Computed values

HfTi2VO8 (Cm) by PBEsol => net moment 0.1 μB/atom
In$_{2}$AlAsSb$_{2}$ (Imm2, no. 44) by r2SCAN => volume 31 Å³/atom